DFT results

## rhombohedral Al2PSb [R3m, no. 160], (11-20) face, thickness t = 10.3 Å
HSEsol results
ionization potential: 5.39 eV

## trigonal ThFr2I6 [P-3m1, no. 164], (10-10) face, thickness t = 21.8 Å
MS2 results
ionization potential: 5.83 eV

## monoclinic AgSbS2 [P2/c, no. 13], (010) face, thickness t = 11.4 Å
hybrid DFT (HSE06) results
ionization potential: 5.01 eV

## CdK2GeSe4, thin film exposing the (100) face, slab thickness of about 8 Å, indexed in the ordered cell, Se atoms nearest the surface replaced with Te
hybrid DFT (HSE06) results
ionization potential: 5.71 eV

## Mg2Cd3S5 [I-4m2], (100) surface, 4.1 Å film
HSE12s results
ionization potential: 6.85 eV

## Ga8Te3Se5, sheet
DFT (r2SCAN) results
remark: doubtful
ionization potential: 5.82 eV

## tetragonal BiAgF4 [I4_1md, no. 109], (110) face, thickness t = 10.8 Å
DFT (LDA) results
ionization potential: 6.71 eV

## rhombohedral Sn2Ge3SeTe4 [R3m, no. 160], (11-20) face, thickness t = 8.7 Å
SCAN+rVV10 results
ionization potential: 4.94 eV

## tetragonal CrNa2O4 [I-42m, no. 121], (100) face, thickness t = 5.5 Å
optPBE-vdW results
ionization potential: 6.50 eV

## orthorhombic BiIn2Te [Cmcm, no. 63], (001) face, thickness t = 12.3 Å
DFT (r2SCAN) results
ionization potential: 4.19 eV

## monoclinic BiSb3Te6 [Pm, no. 6], ultrathin sheet, number of layers: 1
r2SCAN+D3(BJ) results
ionization potential: 5.19 eV

## BaBi2F12 [P-1], sheet, 1 layer
HISS results
ionization potential: 13.23 eV

## KLiCu2Cl4 [I222], (001) surface, 12.0 Å film
DFT (LDA) results
ionization potential: 5.46 eV

## orthorhombic AgScTe2O8 [Cmmm, no. 65], (010) face, thickness t = 7.1 Å
mBEEF results
ionization potential: 6.13 eV

## rock-salt PbTe [Fm-3m], (110) surface, 6.8 Å film
DFT (r2SCAN) results
ionization potential: 4.53 eV
expt.: PbTe (Fm-3m): ionisation energy = 5 eV (photoemission threshold)

## orthorhombic Al3Ga2As3Sb2 [Imm2, no. 44], (010) face, thickness t = 8.3 Å
hybrid DFT (HSE06) results
ionization potential: 5.18 eV

## orthorhombic VCs3O2S2 [Imm2, no. 44], (100) face, thickness t = 6.5 Å
hybrid DFT (HSE06) results
ionization potential: 4.46 eV

## cubic BiIrTh [F-43m, no. 216], (110) face, thickness t = 12.0 Å
HISS results
ionization potential: 3.72 eV

## tetragonal CdBaAsF [P4/nmm, no. 129], (100) face, thickness t = 8.8 Å
WC results
ionization potential: 3.41 eV

## orthorhombic Zn2BaSb2 [Pnma, no. 62], (010) face, thickness t = 4.5 Å
hybrid DFT (HSE06) results
ionization potential: 4.28 eV

## monoclinic Al2O3 [P2_1/c, no. 14], (001) face, thickness t = 10.1 Å
DFT (LDA) results
ionization potential: 7.70 eV

## Mg2CdZn2Se5 [R3m], (11-20) surface, 4.1 Å film
HISS results
ionization potential: 6.68 eV

## orthorhombic InCuS2 [Pna2_1, no. 33], (010) face, thickness t = 7.7 Å
r2SCAN+D3(BJ) results
ionization potential: 5.28 eV
expt.: InCuS2 (I-42d): ionisation energy = 5.05 eV

## HgGeS, thin film exposing the (11-20) face, thickness: approx. 9 Å
DFT (LDA) results
ionization potential: 4.94 eV

## Mo5Se8Te2, neutral Se vacancy defect (site 7 of 8) in a sheet, 30-atom simulation cell
DFT (LDA) results
remark: doubtful
ionization potential: 5.30 eV

## orthorhombic ZnHgS2 [Pna2_1, no. 33], (100) face, thickness t = 10.2 Å
DFT-PBEsol results
ionization potential: 5.77 eV

## monoclinic ZrCu2S3 [P2_1/m, no. 11], ultrathin sheet, number of layers: 1
DFT (LDA) results
ionization potential: 5.56 eV

## MnO2 [Fd-3m], (001) surface, 4.0 Å film
DFT (r2SCAN) results
remark: not the ground state
ionization potential: 5.97 eV

## monoclinic TiCsTe2 [C2/c, no. 15], (001) face, thickness t = 11.8 Å
hybrid DFT (HSE06) results
ionization potential: 5.09 eV

## monoclinic CdCa2I6 [C2/m, no. 12], ultrathin sheet, 3 monolayers
r2SCAN+D3(BJ)-ATM results
ionization potential: 6.90 eV

## SrMg2O3 [Immm], (100) surface, 10.0 Å film
optB88-vdW results
ionization potential: 4.32 eV

## rhombohedral Ga2RaBr6 [R3, no. 146], ultrathin sheet, 2 monolayers
r2SCAN+D3(BJ) results
remark: doubtful
ionization potential: 7.02 eV